At the MACE-MPA-0 (machine-learned potential) level, tetragonal CaLaFe4Ge4 (P4/mmm, tetragonal) (remark: doubtful: it relaxed to a cell whose proportions differ from the given one's by over 8%) shows a polycrystalline shear modulus in the Voigt-Reuss-Hill approximation of 33.28 GPa, a Young's modulus E in the Hill approximation of 86.89 GPa, an elastic stiffness constant C11 of 118.2 GPa, an elastic stiffness constant C12 of 44.16 GPa, an elastic stiffness constant C13 of 64.23 GPa and an elastic stiffness constant C33 of 89.44 GPa.